DFT results

[MACE-MPA-0 (machine-learned potential)] Sc4AsTe4 (space group I4/m, no. 87): lowest optical phonon frequency at Γ (imaginary shown as negative) = 60.33 1/cm
[MACE-MPA-0 (machine-learned potential)] Zn5Se4Te (space group I4/mmm): V/N = 20.2 Å³ per atom
[MS2] B2 FeSi, uniaxial [001] strain of -1.5%: V/N = 10.2 Å³ per atom
[WC] Sc2IrCo (space group P4/mmm, no. 123): density of states N(E) averaged over approximately EF ± 0.2 eV = 0.366 states/eV per atom, Fermi velocity averaged over the Fermi surface = 4.986 10⁵ m/s, spin polarisation near the Fermi level = 41.14 %, highest spin moment of any atom = 0.453 μB
[r2SCAN+D4] ordered Cd0.2Hg0.8Se (space group I-4, no. 82) (remark: doubtful: it includes the strain energy of another functional's geometry): formation enthalpy = -0.33 eV atom⁻¹
[HSE] NbMoAgAl5 (space group Pmm2, no. 25) (remark: without LO-TO splitting): maximum zone-center phonon frequency (no LO-TO splitting) = 380 1/cm
[BLYP] Ag3CuBr8 (space group R-3m), at 1 GPa: calculated VBM–CBM gap = 0.00 eV
[r2SCAN+rVV10] Sn2PtSe6 (space group C2/m, no. 12), biaxially strained by +2% in the (001) plane, cell otherwise fixed: calculated VBM–CBM gap = 0.70 eV